Computed values

triclinic TlTeH (P-1), (100) plane strained biaxially by +1.6%, remaining dimensions unchanged | hybrid DFT (HSE06) | calculated band gap 0.48 eV
Co2NiAl3 (C2/m) | hybrid DFT (HSE06) | calculated band gap 0.00 eV
tetragonal TaNb2N3 (P4/mmm) | hybrid DFT (HSE06) | calculated band gap 0.00 eV
trigonal SnTi3CGe3 (P3m1) | hybrid DFT (HSE06) | calculated band gap 0.00 eV
trigonal Al3N2As (P3m1) | hybrid DFT (HSE06) | calculated band gap 0.00 eV
tetragonal ordered In0.5Al0.25Ga0.25Te (I-42m) | HISS | calculated band gap 0.00 eV
Na2LaBiS4 (P2/m) | optB88-vdW | calculated band gap 1.89 eV
LuBiO3 (R-3), at 4 GPa | optB88-vdW | calculated band gap 2.02 eV
tetragonal Ag2CdGeS4 (I-42m) | DFT-LDA | calculated band gap 0.39 eV [experiment: Ag2CdGeS4 (orthorhombic, Pna2_1, Pna21): band gap = 2.32 eV]
tetragonal NaK2Br3 (I4/mmm), keeping the NaK2Cl3 lattice | DFT-LDA | calculated band gap 4.77 eV
orthorhombic Cs2PbBrI3 (Immm), (001) plane strained biaxially by +1.6%, remaining dimensions unchanged | hybrid DFT (HSE06) | calculated band gap 2.56 eV
tetragonal MgScNO (P4/mmm) | DFT (PBEsol) | calculated band gap 0.76 eV